DFT results

## single W adatom on a single pseudomorphic layer of Zn on Cu(111)
r²SCAN+rVV10 results
remark: functionals disagree on its spin; the added element's arrangement is assumed
distance to the nearest Zn atom (at the easiest hop's saddle): 2.55 Å
height above the clean surface's outermost atom (at the easiest hop's saddle): 1.89 Å
Bader charge (at the easiest hop's saddle): 0.10 e
magnitude of its Hirshfeld spin moment (at the easiest hop's saddle): 3.57 μB